Computed values

formula  space group  functional  formation enthalpy [eV atom⁻¹]  experiment
triclinic V7(BO3)8  P1, no. 1  r2SCAN+U  -2.54  -
monoclinic HfTa2O7  Cm, no. 8  r2SCAN  -3.27  -
monoclinic bismuth trioxide  -  r2SCAN+rVV10  -1.25  formation enthalpy -137.1 kcal/mol (291 K)
monoclinic Cs11La13N2Se6S17  Pm, no. 6  r2SCAN  -2.08  -
orthorhombic copper(I) perrhenate  Cmcm, no. 63  r2SCAN+U  -1.53  -
monoclinic Na5InC12(BH4)2  P2_1/m, no. 11  r2SCAN+rVV10  -0.17  -
Zn2AuAlS4  R-3m  r2SCAN  -0.89  -
trigonal LiNb2CO2  P-3m1, no. 164  r2SCAN  -1.87  -
monoclinic La2TiTa3N8  Cm, no. 8  PBEsol  -1.43  -
cubic ScTc2  Fd-3m, no. 227  r2SCAN  -0.29  -
Hf2Zr4Fe9Co3  P-3m1  r2SCAN  -0.22  -
orthorhombic Rh3Ta4O12  Immm, no. 71  r2SCAN  -2.19  -